Simulation summary

[r2SCAN] orthorhombic CaAuIn2 (Cmcm, #63): elastic constant (C11) = 114 GPa, elastic constant (C12) = 37.9 GPa, elastic constant (C13) = 57.7 GPa, elastic constant (C22) = 109 GPa, elastic constant (C23) = 35.3 GPa, elastic constant (C33) = 92.7 GPa